Simulation summary

DFT-HSE06 run on V_O centre in the near-interface region of the SiO₂/4H-SiC(11̄00) system, at a depth of 1.2 Å in amorphous SiO₂ from interface 2, 2-fold coordinated by Si (remark: one site in one model; a metastable level; the defect moves or rebonds away from this site; this method missed its lab check) finished: thermodynamic transition level ε(-1/-2) relative to the valence band maximum of amorphous SiO₂ = 4.86 eV, conduction band minimum of amorphous SiO₂ minus the (-1/-2) charge transition level = 2.61 eV
DFT-HSE06 run on SiO₂/Si(110) interface (model 2), Si dangling bond (backed by three Si, a centre of the Pb family) near the interface, located in Si, interface 2 at a distance of 2.2 Å (remark: one site in one model; this method failed its lab check) finished: thermodynamic transition level ε(0/-1) relative to the valence band maximum of amorphous SiO₂ = 4.54 eV, conduction band minimum of amorphous SiO₂ minus the (0/-1) charge transition level = 2.93 eV